According to r2SCAN ΔSCF on HSE06 geometries, an Al atom (bonded to 4 O at 1.71 to 1.85 Å; 2.7 Å from the defect's centre; 4.4 Å into the amorphous Al2O3 from the interface) at an O vacancy (charge +2; 5.2 Å into the amorphous Al2O3 from the interface) in a stack of amorphous ZrO2 film on amorphous Al2O3 (remark: atoms' shifts narrowly missed their lab check; one small model of the interface; includes a wider rearrangement of the stack; the frozen core made Al's shifts 12% off in test molecules) has a core-level Al 2p binding-energy shift (relative to the same atom without the defect) of 1.36 eV.
At the PBEsol ΔSCF on HSE06 geometries level, an Al atom (bonded to 4 N at 1.90 to 1.91 Å; 3.4 Å from the defect's centre; 1.0 Å into the Al0.25Ga0.75N from the interface at the N face (000-1) of GaN) at interstitial H (charge +1; 0.2 Å into the GaN from the interface at the N face (000-1) of GaN) in a stack of Al0.25Ga0.75N coherently grown on (0001)-oriented GaN (remark: atoms' shifts narrowly missed their lab check; one small model of the interface; the alloy is an ordered stand-in; the frozen core made Al's shifts 12% off in test molecules) shows a core-level Al 2p binding-energy shift (relative to the mean line inside the Al0.25Ga0.75N without the defect) of 0.34 eV, an initial-state part of the Al 2p shift (relative to the mean line inside the Al0.25Ga0.75N without the defect) of 0.34 eV and a final-state (screening) part of the Al 2p shift (relative to the mean line inside the Al0.25Ga0.75N without the defect) of 0.00 eV.
At the r2SCAN ΔSCF level, a B–O defect pair (B(Al)–O(N)) in 2H-aluminum nitride (charge -1, atom: Al with 1 O at 1.83 Å and 3 N at 1.87 to 1.88 Å, 1.8 Å from the defect) (remark: such values missed their lab check, which had only other elements) shows a core-level Al 2p binding-energy shift (relative to the perfect crystal) of 0.01 eV, an initial-state part of the Al 2p shift (relative to the perfect crystal) of -0.09 eV and a final-state (screening) part of the Al 2p shift (relative to the perfect crystal) of 0.10 eV.
At the HSE06 ΔSCF level, an Al atom (bonded to 5 O at 1.86 to 1.96 Å; 4.5 Å into the amorphous Al2O3 from the interface) in a stack of Al2O3 on In-terminated InP(001) (remark: atoms' shifts narrowly missed their lab check; one small model of the interface; the frozen core made Al's shifts 12% off in test molecules) shows a core-level Al 2p binding-energy shift (relative to the mean line inside the amorphous Al2O3) of 0.38 eV.
At the PBEsol ΔSCF on r2SCAN geometries level, a C interstitial in α-alumina (R-3c) (charge 0, atom: Al with 5 O at 1.84 to 2.08 Å and 1 C at 1.91 Å, 1.9 Å from the defect) (remark: such values missed their lab check, which had only other elements) shows a core-level Al 2p binding-energy shift (relative to the perfect crystal) of -0.96 eV.
At the HSE06 ΔSCF level, an Al atom (bonded to 3 N at 1.81 to 1.83 Å; 1.1 Å into the Al0.25Ga0.75N from the interface at the metal face (0001) of Al0.25Ga0.75N) in a stack of SiO2/Al0.25Ga0.75N structure with polar interfaces (remark: atoms' shifts narrowly missed their lab check; one small model of the interface; the frozen core made Al's shifts 12% off in test molecules) shows a core-level Al 2p binding-energy shift (relative to the mean line inside the Al0.25Ga0.75N) of 0.67 eV.
At the HSE06 ΔSCF level, an Al atom (bonded to 3 O at 1.73 to 1.75 Å and 1 N at 1.91 Å; bonded to the added N; 3.8 Å into the amorphous Al2O3 from the interface) at an O vacancy with added N (charge +2; spin moment 1 μB; 2.5 Å into the amorphous Al2O3 from the interface) in a stack of amorphous Al2O3 film on amorphous InGaZnO4 (remark: atoms' shifts narrowly missed their lab check; one small model of the interface; the mean of any spin-split line; includes a wider rearrangement of the stack; atoms move off their sites; the frozen core made Al's shifts 12% off in test molecules) shows a core-level Al 2p binding-energy shift (relative to the mean line inside the amorphous Al2O3 without the defect) of 0.12 eV.
According to HSE06 ΔSCF on r2SCAN geometries, an Al–vacancy defect pair (Al(Si)–V(O)) in α-quartz silica (P3_221) (charge +1, atom: Al with 3 O at 1.65 to 1.68 Å, part of the defect) (remark: such values missed their lab check, which had only other elements; an unsure alignment) has a core-level Al 2p binding-energy shift (relative to Al on Si's site at charge -1) of 3.19 eV.
According to HSE06 ΔSCF, an Al atom (bonded to 6 O at 1.86 to 2.07 Å; 4.0 Å into the amorphous Al2O3 from the interface) in a stack of amorphous Al2O3 film on amorphous InGa3Zn2O8 (remark: atoms' shifts narrowly missed their lab check; one small model of the interface; the frozen core made Al's shifts 12% off in test molecules) has a core-level Al 2p binding-energy shift (relative to the mean line inside the amorphous Al2O3) of 0.08 eV.
At the HSE06 ΔSCF level, an Al atom (bonded to 5 O at 1.80 to 2.10 Å; 4.1 Å from the defect's centre; 3.1 Å into the amorphous Al2O3 from the interface) at an O vacancy with added 2 H (charge +4; 0.3 Å into the amorphous InGaZn4O7 from the interface) in a stack of amorphous Al2O3 film on amorphous InGaZn4O7 (remark: atoms' shifts narrowly missed their lab check; one small model of the interface; includes a wider rearrangement of the stack; atoms move off their sites; the passivant doesn't stay bonded at the defect; the frozen core made Al's shifts 12% off in test molecules) shows a core-level Al 2p binding-energy shift (relative to the same atom without the defect) of 1.85 eV.
At the HSE06 ΔSCF level, an Al atom (bonded to 1 H at 1.62 Å and 4 O at 1.74 to 1.94 Å; bonded to the added H; 1.2 Å into the amorphous Al2O3 from the interface) at interstitial H (charge -1; 0.5 Å into the amorphous Al2O3 from the interface) in a stack of amorphous Al2O3 film on amorphous SiO2 (remark: atoms' shifts narrowly missed their lab check; one small model of the interface; includes a wider rearrangement of the stack; the frozen core made Al's shifts 12% off in test molecules) shows a core-level Al 2p binding-energy shift (relative to the mean line inside the amorphous Al2O3 without the defect) of -0.74 eV.
At the PBEsol ΔSCF on r2SCAN geometries level, an Al atom (bonded to 5 O at 1.76 to 2.00 Å; 2.2 Å from the defect's centre; 4.0 Å into the amorphous Al2O3 from the electrode's outer plane) at an O vacancy (3.9 Å into the amorphous Al2O3 from the electrode's outer plane) in a stack of TiN(001)–amorphous Al2O3–TiN(001) junction with O added at an areal density of 5.2 nm⁻² (remark: atoms' shifts narrowly missed their lab check; one small model of the interface; the stack has a lower, rebuilt form; the shift's zero is unsure by a few tenths of an eV; the frozen core made Al's shifts 12% off in test molecules) shows a core-level Al 2p binding-energy shift (relative to the mean line 3 to 5.5 Å from the metal in the amorphous Al2O3 without the defect) of 0.03 eV, an initial-state part of the Al 2p shift (relative to the mean line 3 to 5.5 Å from the metal in the amorphous Al2O3 without the defect) of 0.10 eV and a final-state (screening) part of the Al 2p shift (relative to the mean line 3 to 5.5 Å from the metal in the amorphous Al2O3 without the defect) of -0.07 eV.
At the PBEsol ΔSCF on r2SCAN geometries level, a vacancy of Al next to a vacancy of As in zinc-blende AlAs (F-43m) (charge -2, atom: Al with 3 As at 2.48 to 2.50 Å, 2.2 Å from the defect) (remark: such values missed their lab check, which had only other elements) shows a core-level Al 2p binding-energy shift (relative to the perfect crystal) of -0.33 eV.
According to PBEsol ΔSCF on HSE06 geometries, an Al atom (bonded to 5 O at 1.79 to 1.96 Å; 1.8 Å into the amorphous Al2O3 from the interface) in a stack of Al2O3 on the cation-terminated In0.5Ga0.5As(001) surface (remark: atoms' shifts narrowly missed their lab check; one small model of the interface; the alloy is an ordered stand-in; the frozen core made Al's shifts 12% off in test molecules) has a core-level Al 2p binding-energy shift (relative to the mean line inside the amorphous Al2O3) of -0.75 eV, an initial-state part of the Al 2p shift (relative to the mean line inside the amorphous Al2O3) of -0.53 eV and a final-state (screening) part of the Al 2p shift (relative to the mean line inside the amorphous Al2O3) of -0.22 eV.
According to HSE06 ΔSCF, an Al atom (bonded to 4 O at 1.67 to 1.83 Å; 1.6 Å into the amorphous Al2O3 from the interface) in a stack of Al2O3-covered Si(001) (remark: atoms' shifts narrowly missed their lab check; one small model of the interface; the frozen core made Al's shifts 12% off in test molecules) has a core-level Al 2p binding-energy shift (relative to the mean line inside the amorphous Al2O3) of -0.85 eV.
At the r2SCAN ΔSCF on HSE06+D3(BJ) geometries level, an Al atom (bonded to 4 O at 1.70 to 1.81 Å; 2.0 Å into the amorphous Al2O3 from the interface) in a stack of amorphous Al2O3 on monolayer MoS2 (remark: atoms' shifts narrowly missed their lab check; one small model of the interface; the frozen core made Al's shifts 12% off in test molecules) shows a core-level Al 2p binding-energy shift (relative to the mean line inside the amorphous Al2O3) of -0.82 eV.
According to HSE06 ΔSCF, an Al atom (bonded to 3 O at 1.71 to 2.20 Å and 1 N at 1.90 Å; 2.5 Å from the defect's centre; 1.0 Å into the amorphous Al2O3 from the interface at the N face (000-1) of Al0.25Ga0.75N) at an O vacancy (charge +2; 1.1 Å into the amorphous Al2O3 from the interface at the N face (000-1) of Al0.25Ga0.75N) in a stack of Al2O3 on Al0.25Ga0.75N(0001) (remark: atoms' shifts narrowly missed their lab check; one small model of the interface; the glass has partly ordered; includes a wider rearrangement of the stack; the frozen core made Al's shifts 12% off in test molecules; not converged with the cell's size) has a core-level Al 2p binding-energy shift (relative to the same atom without the defect) of 1.64 eV.
At the PBEsol ΔSCF on HSE06 geometries level, an Al atom (bonded to 4 O at 1.75 to 1.81 Å; 2.1 Å from the defect's centre; 2.0 Å into the amorphous Al2O3 from the interface) at an O vacancy (charge +2; 1.2 Å into the amorphous Al2O3 from the interface) in a stack of amorphous Al2O3 on bixbyite In2O3(001) (remark: atoms' shifts narrowly missed their lab check; one small model of the interface; the frozen core made Al's shifts 12% off in test molecules; not converged with the cell's size) shows a core-level Al 2p binding-energy shift (relative to the mean line inside the amorphous Al2O3 without the defect) of 0.81 eV and an initial-state part of the Al 2p shift (relative to the mean line inside the amorphous Al2O3 without the defect) of 0.84 eV.
At the HSE06 ΔSCF level, an Al atom (bonded to 5 O at 1.79 to 1.94 Å; 2.3 Å from the defect's centre; 5.5 Å into the amorphous Al2O3 from the interface) at an O vacancy (charge 0; 4.2 Å into the amorphous Al2O3 from the interface) in a stack of amorphous Al2O3 film on amorphous In3GaZn2O8 (remark: atoms' shifts narrowly missed their lab check; one small model of the interface; the frozen core made Al's shifts 12% off in test molecules) shows a core-level Al 2p binding-energy shift (relative to the same atom without the defect) of -0.25 eV.
At the LAK ΔSCF on r2SCAN geometries level, an Al atom (bonded to 5 O at 1.81 to 2.02 Å; 3.9 Å into the amorphous Al2O3 from the electrode's outer plane) in a stack of Pt(111)/amorphous Al2O3/Pt(111) stack (remark: atoms' shifts narrowly missed their lab check; one small model of the interface; the shift's zero is unsure by a few tenths of an eV; the frozen core made Al's shifts 12% off in test molecules) shows a core-level Al 2p binding-energy shift (relative to the mean line 3 to 5.5 Å from the metal in the amorphous Al2O3) of 0.24 eV.
At the r2SCAN ΔSCF on HSE06 geometries level, an Al atom (bonded to 4 O at 1.72 to 1.81 Å; 4.6 Å into the amorphous Al2O3 from the interface at the Ga face (0001) of GaN) in a stack of GaN(0001) with an overlayer of Al2O3 (remark: atoms' shifts narrowly missed their lab check; one small model of the interface; the glass has partly ordered; the frozen core made Al's shifts 12% off in test molecules) shows a core-level Al 2p binding-energy shift (relative to the mean line inside the amorphous Al2O3) of -0.21 eV.
At the r2SCAN ΔSCF on HSE06 geometries level, an Al atom (bonded to 5 O at 1.81 to 1.96 Å; 6.6 Å into the amorphous Al2O3 from the interface) in a stack of Al2O3 on the Ga-terminated GaAs(001) surface (remark: atoms' shifts narrowly missed their lab check; one small model of the interface; the frozen core made Al's shifts 12% off in test molecules) shows a core-level Al 2p binding-energy shift (relative to the mean line inside the amorphous Al2O3) of 0.39 eV.
According to r2SCAN ΔSCF, an Al–H defect pair (Al(In)–H(i)) in bixbyite indium oxide (Ia-3) (charge +1, on the In site with 6 O at 2.18 Å, atom: Al with 6 O at 1.90 to 2.05 Å, part of the defect) (remark: such values missed their lab check, which had only other elements) has a core-level Al 2p binding-energy shift (relative to Al on In's site at charge 0) of 0.44 eV, an initial-state part of the Al 2p shift (relative to Al on In's site at charge 0) of 0.42 eV and a final-state (screening) part of the Al 2p shift (relative to Al on In's site at charge 0) of 0.02 eV.
At the r2SCAN ΔSCF on HSE06 geometries level, an Al atom (bonded to 4 O at 1.82 to 2.01 Å; 1.6 Å from the defect's centre; 1.9 Å into the amorphous Al2O3 from the interface) at an O vacancy (charge 0; 0.3 Å into the amorphous Al2O3 from the interface) in a stack of amorphous HfO2 film on amorphous Al2O3 (remark: atoms' shifts narrowly missed their lab check; one small model of the interface; the frozen core made Al's shifts 12% off in test molecules) shows a core-level Al 2p binding-energy shift (relative to the same atom without the defect) of -0.75 eV.